{"formula": "PuS", "sg": "P6_3/mmc, #194", "case": "input structure: wurtzite (B4)", "xc": "DFT-PBEsol", "magnetic moment per atom [Bohr magnetons per atom]": 2.93}
{"formula": "MnCo2Zn3", "sg": "Cmmm", "case": "+1% biaxial strain in the (001) plane", "xc": "DFT (r2SCAN)", "magnetic moment per atom [Bohr magnetons per atom]": 1.02}
{"formula": "NbRu5Ge4", "sg": "P4/mmm, #123", "xc": "DFT-PBEsol", "atomic volume [Å³ per atom]": 13.8}
{"formula": "YbPd2", "sg": "Fd-3m, #227", "xc": "DFT-PBEsol", "arithmetic mean of the Voigt and Reuss shear moduli [GPa]": 46.93, "polycrystalline Young's modulus (Hill) [GPa]": 124.6, "single-crystal elastic constant C11 [GPa]": 164.7, "single-crystal elastic constant C12 [GPa]": 97.76, "single-crystal elastic constant C44 [GPa]": 58.88, "Poisson's ratio (Voigt–Reuss–Hill average)": 0.327}
{"formula": "Ni2CoGe", "sg": "F-43m, #216", "xc": "PBEsol+DMFT", "maximum long-time d-shell magnetic moment in the paramagnetic phase [μB]": 0.417, "largest instantaneous d-shell moment m_inst [μB]": 1.439, "quasiparticle mass enhancement 1/Z": 1.685}
{"formula": "PbVF6", "sg": "R-3, #148", "xc": "DFT-PBEsol", "magnetic moment per atom [Bohr magnetons per atom]": 0.12}
{"formula": "Y6WS12", "sg": "R-3, #148", "case": "biaxially strained by -1.6% in the (0001) plane", "xc": "DFT-PBEsol", "direction-averaged hole mass m_h (harmonic mean) [mₑ]": 0.584, "strain energy per atom [meV atom⁻¹]": 5.252, "avg. in-plane stress (+ = tension) [GPa]": -2.247}
{"formula": "ordered Co3Al2.5Ga1.5", "sg": "Pm, #6", "xc": "HSE03", "density of states within about 0.4 eV of the Fermi energy [states/eV per atom]": 0.498}
{"formula": "FeNi12Ag3", "sg": "P4/mmm, #123", "xc": "PET-OMat-S (machine-learned potential)", "wavenumber of the lowest-lying optical phonon at the Brillouin zone centre (negative if imaginary) [1/cm]": 70.18}
{"formula": "In7Te", "sg": "Fm-3m, #225", "case": "uniaxial [110] strain of -1.5%", "xc": "DFT (LDA)", "remark": "doubtful: the k-mesh, or the interpolation on it, may be too coarse", "density of states within about 0.2 eV of the Fermi energy [states/eV per atom]": 0.377}
{"formula": "ThNF", "sg": "R-3m", "xc": "r²SCAN+D3(BJ)", "atomic volume [Å³ per atom]": 15.6}
{"formula": "CdInSbTe", "sg": "R3m", "xc": "PBEsol0", "computed minimum direct energy gap [eV]": 1.498}